DFT results

Task: estimate the HISS result for Th2SiGeSe2 (Immm, #71) (remark: doubtful: the cell and its end members may not have kept one structure).
Answer: energy of mixing ΔE_mix (reference states: ThSiSe and ThGeSe, both in space group I4/mmm) 2.189 meV per atom